Within r²SCAN, Ac₂PtSn₆ in #65 is found to have an atomic volume of 29.4 Å3/atom.
Within r²SCAN, Sr15Ti16N32 in P4mm is found to have an atomic volume of 14.7 Å3/atom.
NORe₃ in #164 was studied in r²SCAN, where its atomic volume equals 11.8 Å3/atom.
CaHf3N4 in Pmmm was studied in r²SCAN+rVV10, where its atomic volume equals 12.0 Å3/atom.
Cd₄STe₃ in #121 was studied in r²SCAN+rVV10, where its atomic volume equals 31.9 Å3/atom.
Cs3BaSiAsS3 in P1 was studied in HSE06+D3, where its atomic volume equals 31.3 Å3/atom.
AsNbO₄ in #14 was studied in r²SCAN+rVV10, where its atomic volume equals 13.3 Å3/atom.
AsIrSe in #4 was studied in r²SCAN+rVV10, where its atomic volume equals 17.6 Å3/atom.
Ge₂SeTe in #160 was studied in HSEsol, where its atomic volume equals 24.4 Å3/atom.
Within r²SCAN, Al₂CTe in #122 is found to have an atomic volume of 18.7 Å3/atom.
MoO₆TaTh in #14 was studied in r²SCAN+U+rVV10, where its atomic volume equals 13.2 Å3/atom.
As₃Fe in #14 was studied in r²SCAN, where its atomic volume equals 17.1 Å3/atom.